DFT results

TaNbN (space group P31m)
functional: GGA-PBE
electronic density of states near the Fermi level (within about 0.4 eV): 0.401 states/eV per atom

TiSnSe4 (space group P3m1), neutral Sn interstitial, 24-atom cell
functional: PBE+D3(BJ)
calculated HOMO-LUMO gap: 0.000 eV

InAl2GaAs3Sb (space group Cm), (010) surface, 10.4 Å film
functional: PBE0@PBE
E_vac − E_CBM: 3.68 eV

CaCN2 (space group C2/m), neutral C vacancy, under -0.5% of biaxial strain in the (0001) plane, 32-atom cell
functional: WC
maximum atom-resolved spin moment: 0.810 μB

rock salt ScN, oxygen atom occupying a nitrogen lattice site, 1 in 16
functional: GGA-PBE
lattice parameter along the a axis: 4.513 Å
mean distance between the dopant and its 6 nearest neighbours: 2.295 Å
atomic volume change ΔΩ/Ω_0: -0.287 %

HfTiGe₂Si₂ (space group F222), (110) surface plane, 6.5 Å film
functional: optB88-vdW
remark: doubtful: it includes the strain energy of another functional's geometry
surface energy: 1.58 J/m^2

CdZnS2 (space group R3m), (11-20) surface, 7.9 Å film
functional: GGA-PBEsol
calculated VBM–CBM gap: 1.97 eV

Li₂Cr₃TeO₈ (space group R-3m), tungsten atom occupying a chromium lattice site, 1 in 6
functional: GGA-PBEsol
total magnetic moment per cell: 13.99 μB
maximum atom-resolved spin moment: 2.798 μB

InGaSb₂ (space group Cm), (010) surface plane, 11.4 Å film
functional: GGA-PBEsol
electronic density of states near the Fermi level (within about 0.2 eV): 0.421 states/eV per atom

TaNbO₅ (space group Pm)
functional: GGA-PBE
calculated widest band gap in the vicinity of the Fermi level: 1.857 eV
calculated HOMO-LUMO gap: 1.857 eV

Hg4Se3S (space group P-43m)
functional: AM05
bulk modulus B: 51 GPa

LaIrSi₃ (space group I4mm), strontium atom occupying a lanthanum lattice site, 1 in 5
functional: GGA-PBE
substitution energy E_sub: 1.13 eV

InGaAlN3 (space group P21), (100) surface, 4.9 Å film
functional: GGA-PBEsol
ionisation energy: 5.14 eV

YAlInN₃ (space group P3m1), (11-20) surface plane, 4.8 Å film
functional: GGA-PBE
ionisation energy: 3.53 eV

TaSi₂C₃ (space group P3m1), neutral silicon vacancy defect (site 2 of 4), 48-atom cell, from the pure elements
functional: GGA-PBEsol
formation energy: 6.38 eV

GeSiS₂O₂ (space group C2)
functional: GGA-PBE
effective mass of electrons: 0.82 m0

AlGaB₄N₆ (space group Pm), neutral boron vacancy defect (site 3 of 4), 24-atom cell
functional: r²SCAN
average outward displacement of the defect's nearest neighbors: 0.167 Å
maximum atomic displacement in the host lattice: 0.270 Å

Mg₂SnGeN₄ (space group Pc)
functional: GGA-PBEsol
θ_D from the mean sound velocity: 543.0 K

HfTiN₂ (space group P4/mmm), (110) surface plane, 4.4 Å film
functional: DFT-LDA
electronic density of states near the Fermi level (within about 0.2 eV): 0.549 states/eV per atom

SnSSe, isolated sheet
functional: HSE06@PBE
remark: doubtful
E_vac − E_CBM: 5.28 eV

TiNbB2 (space group Amm2)
functional: rev-vdW-DF2
electronic density of states near the Fermi level (within about 0.4 eV): 0.429 states/eV per atom

3C-Ag, (001) surface plane, 16.2 Å film
functional: PBE+D3
vacuum work function: 4.27 eV
experiment: work function = 4.64 eV (fcc, single crystal, (001) face)

SnZnSe₂ (space group R3m), isolated sheet, 1 layer
functional: DFT-LDA
remark: doubtful
E_vac − E_CBM: 5.16 eV

GaBi₂AlO₆ (space group R3)
functional: SevenNet-l3i5 (machine-learned potential)
volume per atom: 11.9 Å^3/atom